Simulation summary

Formula, Space group, System, Functional, Remark, Relaxation volume in charge state 0 [Å^3]
monoclinic ZrO2, P21/c, "O vacancy adjacent to La replacing Zr (V_O–La_Zr), lowest-energy configuration for each charge state", DFT (r2SCAN), not checked against measurements, 7.6